First-principles data

- α-cristobalite SiO2(101) surface with 4.9 single silanol groups per nm², C atom (in C9H17N2Zr; bonded to 3 H and N; one of 4 alike) of the adsorbed product of the step O-H* + ZrCp(NMe2)3 → O-Zr(C5H5)(NMe2)2* + HNMe2, surface coverage 0.61 nm⁻²: r²SCAN ΔSCF on r²SCAN+rVV10 geometries (remark: not checked against measurements; the product may have lower forms) C 1s binding energy shift with respect to C bound to 3 H and one N in gas-phase CpZr(NMe2)3 0.38 eV